Within r2SCAN+rVV10, La2ZnNiO6 [R-3] is found to have an energy of formation of -2.6 eV/atom. PoTe3Se8 [P2/m] was studied in vdW-DF2, where its energy of formation equals 0.0 eV/atom. Within HSE06, NbMo4Pt2Ru [P-4m2] is found to have an energy of formation of -0.2 eV/atom. Ti5Pt3 [P-4m2] was studied in PET-OMat-S (machine-learned potential), where its energy of formation equals -0.8 eV/atom. Within r2SCAN, MgAl2ZrO6 [P-3m1] is found to have an energy of formation of -3.2 eV/atom. Within SevenNet-l3i5+D3(BJ) (machine-learned potential), LuAlCO [R-3m] is found to have an energy of formation of -1.8 eV/atom. PbCd5S6 [R3] was studied in PBEsol+D3(BJ), where its energy of formation equals -0.6 eV/atom. EuPd2Pt2Ag [Imm2] was studied in PBEsol, where its energy of formation equals -0.5 eV/atom. MgTiF6 [R-3] was studied in PET-MAD-S 1.6 (machine-learned potential), where its energy of formation equals -3.8 eV/atom. Within HSE06, TiNbPtAl3 [Amm2] is found to have an energy of formation of -0.7 eV/atom. Within HSE06, Y2PdAg [Amm2] is found to have an energy of formation of -0.7 eV/atom. CsIO3 [R3m] was studied in SevenNet-0+D3(BJ) (machine-learned potential), where its energy of formation equals -1.2 eV/atom. Measurements on CsIO3 (phase not stated) find a formation enthalpy of -525.9 kJ/mol (298 K).